DFT results

Crystal  Case  Method  Remark  Mean Bader charge before the modification (lifted surface Si bonded to 3 O of the added atoms) [e]  Mean Bader charge after the modification (lifted surface Si bonded to 3 O of the added atoms) [e]  Mean length of the intact back bonds to C before the modification (lifted surface Si bonded to 3 O of the added atoms) [Å]  Mean length of the intact back bonds to C after the modification (lifted surface Si bonded to 3 O of the added atoms) [Å]
initially bare 4H-SiC(11-20), after adsorbing 14.9 O per nm²  1.07 nm² cell  r²SCAN+rVV10  a lower structure may exist; a rebuilt layer, which a real surface needn't reach  2.76  3.23  1.772  1.840